Simulation summary

## TiRu2O6 (Pbcn)
r²SCAN results
maximum on-site magnetic moment: 0.99 μB
magnetisation μ0M: 0.00 T
min(E_non-FM) − EFM: -92 meV per magnetic atom

## LiNi2O(PO4) (Cc)
r2SCAN+U results
calculated electronic band gap: 3.30 eV

## La4O5 (I4/m)
r²SCAN results
E_f: -3.20 eV atom⁻¹

## LuCo3Cr4O12 (Im-3), (100) surface plane
r²SCAN results
γ_surf: 2.28 J m⁻²

## Bi2Sb2TeSe5 (P-1)
r2SCAN+rVV10 results
shear modulus G: 15 GPa
modulus of elasticity in tension: 38 GPa

## Sc2Ag3Sb3 (Cmcm)
r2SCAN+rVV10 results
E_f: -0.51 eV atom⁻¹

## SrCu2O3 (Cmmm)
PBEsol+DMFT at 600 K, paramagnetic results
highest DMFT-calculated instantaneous local moment along the quantization axis: 0.92 μB
maximum persistent local moment μ_loc (one Cartesian component, paramagnetic DMFT): 0.79 μB

## TaReIr (I41/amd)
r²SCAN results
crystallographic density Dx: 20.01 g/cc
signed distance to the hull of all other phases (positive above): 182 meV/atom
atomization energy per atom: 7.93 eV atom⁻¹
Fermi-level density of states: 0.74 per eV per atom

## ZnHfWO6 (R3)
r2SCANh results
calculated electronic band gap: 4.31 eV

## CuRuO3 (P-1)
r²SCAN results
maximum on-site magnetic moment: 0.82 μB
magnetisation μ0M: 0.02 T
modulus of the electron spin polarization P(EF): 12 %

## Cu3MoO3 (P4mm)
r²SCAN results
crystallographic density Dx: 6.16 g/cc
signed distance to the hull of all other phases (positive above): 49 meV/atom
atomization energy per atom: 4.83 eV atom⁻¹
Fermi-level density of states: 0.21 per eV per atom

## LuCo4Ge2 (P42/mnm), double counting: fixed, bands: r2scan, kelvin: 600
r2SCAN+DMFT at 600 K with a fixed double counting, paramagnetic results
energy gap from paramagnetic DMFT: 0.0 eV
maximum persistent local moment μ_loc (one Cartesian component, paramagnetic DMFT): 0.28 μB
highest DMFT-calculated instantaneous local moment along the quantization axis: 1.46 μB